Computed values

Q: What does r2SCAN+rVV10 give for CMn2N2S2 in C2/m?
A: The E_form is -0.5 eV atom⁻¹.

Task: estimate the r2SCAN+U result for FeNiO5P in Pnma.
Answer: bulk elastic modulus 153 GPa

Q: What does RPBE give for HfMnZn2 in P63mc (compare: mixture)?
A: The V0 (RPBE) is 16.30 Å³/atom, the energy of formation E_f at the RPBE level is -0.133 eV atom⁻¹ and the RPBE max. site moment is 3.64 μB.

Task: estimate the r²SCAN result for Al3O4 in C2/m.
Answer: E_form -3.1 eV atom⁻¹

Q: What does r²SCAN give for Ga5C4 in P21/c?
A: The density is 4.72 g/cm^3, the ΔE vs. competing phases is 51 meV per atom, the cohesion energy is 4.91 eV atom⁻¹ and the N(EF) is 0.15 per eV per atom.

Q: What does r²SCAN give for AlCa2W in P2/m?
A: The density is 4.02 g/cm^3, the ΔE vs. competing phases is 126 meV per atom, the cohesion energy is 3.97 eV atom⁻¹ and the N(EF) is 0.63 per eV per atom.

Task: estimate the r2SCAN+rVV10 result for O5Ru2Y in Pnma (spin polarization neglected).
Answer: cell volume per atom 11 Å³/atom

Q: What does r²SCAN give for CuS4ScZr in Imma?
A: The G-modulus is 38 GPa and the elastic modulus (E) is 99 GPa.